DFT results

CCSD(T)//ωB97X-D3(BJ) run on the gas-phase dissociative electron attachment e⁻ + Ir(CO)(N2) → Ir(N2)⁻ + CO (remark: not checked against measurements; a ground state's spin is unsure) finished: E_th (thermochemical, 0 K) = 1.44 eV
DD-r2SCAN + one-dimensional multiphonon theory with HSE06 coupling run on germanium, substitutional chromium impurity, net spin 2 μB at charge 0 and 3 μB at charge -1 (remark: may be a broken-symmetry spin state; the carrier changes its orbital on the way; from an extrapolated curve; other routes probably dominate; such values missed their lab check badly, and real capture can be far faster) finished: direct multiphonon electron capture cross-section at room temperature, charge state 0 = 3.7e-17 cm²
B3LYP-D4/C-PCM with no outer waters run on [Sn(C2H3N3)(H2O)3]2+ cation in aqueous media, distorted seesaw, singlet, ligand bound by 1 ring N, protonated at ring N; ligand, in any protonation state: 1,2,4-triazole finished: highest normal-mode frequency (harmonic) = 3814 1/cm
one-shot HSE06 on r2SCAN+rVV10 orbitals and geometries run on vacuum-separated HfO2 (112) slab containing 8 cation planes and constructed from the tetragonal structure (space group P42/nmc), indexed on a 3.6 × 3.6 × 5.2 Å cell, in-plane lattice relaxed, with areas as cut, bare (remark: not checked against measurements; the film left that phase as it relaxed, and what it became depends on the search) finished: surface excess energy per unit area relative to the parent crystal, averaged over both sides = 1.126 J/m², energy measured from that of the bulk P21/c monoclinic structure = 475.0 meV per cation
optB88-vdW//rev-vdW-DF2 run on elementary step CH2NH2* + * → CHNH2* + H* on Rh(111) (remark: the same calculation in rev-vdW-DF2 missed its lab check) finished: intrinsic activation energy of the surface step, from the adsorbed reactant = 0.60 eV
r2SCAN+rVV10 run on wurtzite GaN co-doped with Zn (16.7% of cation sites) and Nb (8.33% of cation sites), stress-free, one quasi-random Ga36Zn8Nb4N48 cell, uniform polarization reversal through the layered hexagonal structure (remark: this method missed its lab check; real films switch at far lower fields) finished: ideal coercive field from the steepest point of the switching energy profile, forward = 33.1 MV/cm, E_c (intrinsic, max. path slope, backward) = 32.0 MV/cm
PBE0-D3(BJ)//ωB97X-D3(BJ) run on gaseous Si2H4, name: disilene finished: vertical ionization potential = 7.96 eV, adiabatic ionisation energy = 7.83 eV
r2SCAN-D4//ωB97X-D3(BJ) run on Br⁻ formation from gaseous FeBr(CO)2 by electron-induced ion-pair dissociation, leaving Fe(CO)2⁺ (remark: not checked against measurements; a ground state's spin is unsure) finished: E_th (thermochemical, 0 K) = 7.15 eV